Bi3SbTe6 (space group R-3m), interstitial F, an ordered alloy by r2SCAN+rVV10 with HSE06 band edges (remark: a lower state may be missing; a charge may not be stable; a further charge may be stable; this method missed its lab check) -> highest stable defect charge state 1 e, q_min (lowest stable charge state) -1 e
Si2CN4 (space group Aea2, no. 41), Nb replacing Si by HSE06 hybrid DFT (remark: a further charge may be stable; this method missed its lab check) -> highest stable defect charge state 1 e